crystal & symmetry & theory & result \\
\hline
V3WIr6 & P21/m & r²SCAN & 3d-projected local density of states at the Fermi level per eV per vanadium atom 0.75; 5d-projected local density of states at the Fermi level per eV per tungsten atom 0.66; 5d-projected local density of states at the Fermi level per eV per iridium atom 0.41 \\
CaCe$_3$P$_4$ & #65 & r²SCAN & 3d-projected local density of states at the Fermi level per eV per calcium atom 0.048; 5d-projected local density of states at the Fermi level per eV per cerium atom 0.11; 4f-projected local density of states at the Fermi level per eV per cerium atom 3.82; 3p-projected local density of states at the Fermi level per eV per phosphorus atom 0.023 \\
Y3Rh2Cu & P4/mmm & r²SCAN & 4d-projected local density of states at the Fermi level per eV per yttrium atom 0.58; 4d-projected local density of states at the Fermi level per eV per rhodium atom 0.46; 3d-projected local density of states at the Fermi level per eV per copper atom 0.13 \\
Ta$_2$MnCo & #225 & r²SCAN & 5d-projected local density of states at the Fermi level per eV per tantalum atom 0.34; 3d-projected local density of states at the Fermi level per eV per manganese atom 0.22; 3d-projected local density of states at the Fermi level per eV per cobalt atom 0.16 \\
Sr$_3$Rh$_7$Cu$_2$ & #166 & r²SCAN & 4d-projected local density of states at the Fermi level per eV per strontium atom 0.17; 4d-projected local density of states at the Fermi level per eV per rhodium atom 1.02; 3d-projected local density of states at the Fermi level per eV per copper atom 0.25 \\
Zr$_3$NiS & #62 & r²SCAN & 4d-projected local density of states at the Fermi level per eV per zirconium atom 0.92; 3d-projected local density of states at the Fermi level per eV per nickel atom 0.45; 3p-projected local density of states at the Fermi level per eV per sulfur atom 0.053 \\
CaMgCu$_2$Si$_2$ & #164 & r²SCAN & 3d-projected local density of states at the Fermi level per eV per calcium atom 0.38; 3d-projected local density of states at the Fermi level per eV per copper atom 0.12; 3p-projected local density of states at the Fermi level per eV per silicon atom 0.53 \\
InBi$_2$ & #139 & r²SCAN+rVV10 & 5s-projected local density of states at the Fermi level per eV per indium atom 0.12; 5p-projected local density of states at the Fermi level per eV per indium atom 0.15; 6s-projected local density of states at the Fermi level per eV per bismuth atom 0.019; 6p-projected local density of states at the Fermi level per eV per bismuth atom 0.46 \\
SrAg$_3$In & #8 & r²SCAN & 4d-projected local density of states at the Fermi level per eV per strontium atom 0.42; 4d-projected local density of states at the Fermi level per eV per silver atom 0.035; 5s-projected local density of states at the Fermi level per eV per indium atom 0.069; 5p-projected local density of states at the Fermi level per eV per indium atom 0.70 \\
filled skutterudite LaRu4As12 & Im-3 & r²SCAN & 5d-projected local density of states at the Fermi level per eV per lanthanum atom 0.12; 4f-projected local density of states at the Fermi level per eV per lanthanum atom 0.21; 4d-projected local density of states at the Fermi level per eV per ruthenium atom 0.41; 4s-projected local density of states at the Fermi level per eV per arsenic atom 0.011; 4p-projected local density of states at the Fermi level per eV per arsenic atom 0.36 \\
TiTaVIr & #216 & r²SCAN & 3d-projected local density of states at the Fermi level per eV per titanium atom 0.59; 5d-projected local density of states at the Fermi level per eV per tantalum atom 0.39; 3d-projected local density of states at the Fermi level per eV per vanadium atom 0.93; 5d-projected local density of states at the Fermi level per eV per iridium atom 0.15 \\
La$_4$Si$_3$ & #220 & r²SCAN & 5d-projected local density of states at the Fermi level per eV per lanthanum atom 0.037; 4f-projected local density of states at the Fermi level per eV per lanthanum atom 0.003; 3p-projected local density of states at the Fermi level per eV per silicon atom 0.011 \\
Ag5F8 & C2/m & r²SCAN & 4d-projected local density of states at the Fermi level per eV per silver atom 0.35; 2p-projected local density of states at the Fermi level per eV per fluorine atom 0.14 \\
Sr$_2$IrPt$_3$Ge$_4$ & #115 & r²SCAN & 4d-projected local density of states at the Fermi level per eV per strontium atom 0.33; 5d-projected local density of states at the Fermi level per eV per iridium atom 0.60; 5d-projected local density of states at the Fermi level per eV per platinum atom 0.28; 4s-projected local density of states at the Fermi level per eV per germanium atom 0.040; 4p-projected local density of states at the Fermi level per eV per germanium atom 0.33 \\
La$_3$CuGa$_3$ & #12 & r²SCAN & 5d-projected local density of states at the Fermi level per eV per lanthanum atom 0.61; 4f-projected local density of states at the Fermi level per eV per lanthanum atom 0.074; 3d-projected local density of states at the Fermi level per eV per copper atom 0.099; 4s-projected local density of states at the Fermi level per eV per gallium atom 0.013; 4p-projected local density of states at the Fermi level per eV per gallium atom 0.46 \\
Cu$_2$CrTi$_3$S$_8$ & #166 & r²SCAN & 3d-projected local density of states at the Fermi level per eV per copper atom 0.077; 3d-projected local density of states at the Fermi level per eV per chromium atom 0.17; 3d-projected local density of states at the Fermi level per eV per titanium atom 1.14; 3p-projected local density of states at the Fermi level per eV per sulfur atom 0.078 \\
YPd$_4$Au$_2$ & #139 & r²SCAN & 4d-projected local density of states at the Fermi level per eV per yttrium atom 0.31; 4d-projected local density of states at the Fermi level per eV per palladium atom 0.22; 5d-projected local density of states at the Fermi level per eV per gold atom 0.12 \\
Ca3Pd & Pnma & r²SCAN & 3d-projected local density of states at the Fermi level per eV per calcium atom 0.46; 4d-projected local density of states at the Fermi level per eV per palladium atom 0.074 \\
Mg$_2$ZrSn & #123 & r²SCAN & 4d-projected local density of states at the Fermi level per eV per zirconium atom 0.96; 5s-projected local density of states at the Fermi level per eV per tin atom 0.013; 5p-projected local density of states at the Fermi level per eV per tin atom 0.24 \\
VMoRh & #129 & r²SCAN & 3d-projected local density of states at the Fermi level per eV per vanadium atom 0.59; 4d-projected local density of states at the Fermi level per eV per molybdenum atom 0.28; 4d-projected local density of states at the Fermi level per eV per rhodium atom 0.51 \\
HfTiNi$_2$ & #11 & r²SCAN & 5d-projected local density of states at the Fermi level per eV per hafnium atom 0.63; 3d-projected local density of states at the Fermi level per eV per titanium atom 0.81; 3d-projected local density of states at the Fermi level per eV per nickel atom 0.25 \\
V12Ge3As & Pmmm & r²SCAN & 3d-projected local density of states at the Fermi level per eV per vanadium atom 1.55; 4s-projected local density of states at the Fermi level per eV per germanium atom 0.015; 4p-projected local density of states at the Fermi level per eV per germanium atom 0.17; 4s-projected local density of states at the Fermi level per eV per arsenic atom 0.011; 4p-projected local density of states at the Fermi level per eV per arsenic atom 0.088 \\
CeCuSb$_2$ & #129 & r²SCAN & 5d-projected local density of states at the Fermi level per eV per cerium atom 0.18; 4f-projected local density of states at the Fermi level per eV per cerium atom 1.05; 3d-projected local density of states at the Fermi level per eV per copper atom 0.082; 5s-projected local density of states at the Fermi level per eV per antimony atom 0.021; 5p-projected local density of states at the Fermi level per eV per antimony atom 0.26 \\
Rh$_2$IrPt$_9$ & #123 & r²SCAN & 4d-projected local density of states at the Fermi level per eV per rhodium atom 2.14; 5d-projected local density of states at the Fermi level per eV per iridium atom 1.94; 5d-projected local density of states at the Fermi level per eV per platinum atom 1.47 \\